Simulation summary

G₀W₀@r²SCAN run on Sr2Ti3O8 (Cmmm, no. 65) finished: electron complexity factor (G0W0) = 2.4, m_e* (G0W0, lightest direction) = 0.53 m_0, maximum eigenvalue of the G0W0 electron effective mass tensor = 5.32 m_0, assured n-type complexity factor calculated with G0W0 = 2.2, assured m*_DOS,e (G₀W₀) = 1.45 m_0
G₀W₀@r²SCAN run on monoclinic rubidium tantalate finished: electron complexity factor (G0W0) = 1, m_e* (G0W0, lightest direction) = 2.37 m_0, maximum eigenvalue of the G0W0 electron effective mass tensor = 18.91 m_0, assured n-type complexity factor calculated with G0W0 = 1, assured m*_DOS,e (G₀W₀) = 3.53 m_0
G₀W₀@r²SCAN run on ordered MgSe0.2S0.8 (I4/mmm, no. 139) finished: electron complexity factor (G0W0) = 2.7, m_e* (G0W0, lightest direction) = 0.35 m_0, maximum eigenvalue of the G0W0 electron effective mass tensor = 0.35 m_0, assured n-type complexity factor calculated with G0W0 = 1.1, assured m*_DOS,e (G₀W₀) = 0.35 m_0
G₀W₀@r²SCAN run on orthorhombic lanthanum tantalate finished: electron complexity factor (G0W0) = 4.1, m_e* (G0W0, lightest direction) = 0.78 m_0, maximum eigenvalue of the G0W0 electron effective mass tensor = 5.99 m_0, assured n-type complexity factor calculated with G0W0 = 1.3, assured m*_DOS,e (G₀W₀) = 2.48 m_0
G₀W₀@r²SCAN run on Ba2ThZrO6 (C2/m, no. 12) finished: electron complexity factor (G0W0) = 1.2, m_e* (G0W0, lightest direction) = 0.42 m_0, maximum eigenvalue of the G0W0 electron effective mass tensor = 1.58 m_0, assured n-type complexity factor calculated with G0W0 = 1.2, assured m*_DOS,e (G₀W₀) = 0.66 m_0